Calculated properties

- AuH<sub>2</sub>NaO<sub>2</sub> (Pm, #6), at 12 GPa: PET-OMat-S (machine-learned potential) (remark: doubtful: it relaxed to a cell whose proportions differ from the given one's by over 8%) volume 9.5 Å3/atom
- Au<sub>2</sub>Mn<sub>3</sub>PtSb<sub>3</sub> (P3m1, #156): PBEsol volume 20.7 Å3/atom
- BiInNi<sub>2</sub> (Pmn2<sub>1</sub>, #31), +1.2% axial strain in the [010] direction: PBE volume 18.1 Å3/atom
- As4SeO (Pc), at 4 GPa: LDA volume 17.6 Å3/atom